1. zinc silicate phase II, +1.5% equibiaxial strain in (001), other strain components zero: mBJ (remark: doubtful) hole mass (harmonic mean over directions) 3.550 m_e
2. Gd6PtAg12Al4 (space group Im-3m): PBE+U volume 21 Å³/atom
3. HfSSe (space group P2/m): PET-OMat-S+D3(BJ) (machine-learned potential) volume 23 Å³/atom
4. Co-Pt-Ag-Al compound CoPtAgAl (space group F-43m), lattice fixed to that of RuPtAgAl: r2SCAN density of states within about 0.2 eV of the Fermi level 0.408 states/eV per atom, mean Fermi velocity 8.206 10⁵ m/s, spin polarisation near the Fermi level -24.59 %, largest spin moment on one atom 1.819 μB
5. indium lithium oxide In<sub>3</sub>Li<sub>5</sub>O<sub>4</sub> (space group Pm): PBEsol calculated band gap 0.3 eV
6. ordered Sn<sub>0.25</sub>Ge<sub>0.75</sub>Te (space group Cmmm): PET-OMAD-S (machine-learned potential) formation energy -0.1 eV/atom
7. LAO (LaAlO<sub>3</sub>) (space group Imma), (001) biaxial strain, ε = -2%: LDA calculated band gap 3.4 eV [experiment: unstrained LaAlO3 (perovskite, R-3c): band gap 5.6 eV]
8. SnBiSbTe4, sheet, -1.5% biaxial strain in its plane: GLLB-SC electron effective mass 0.13 m_e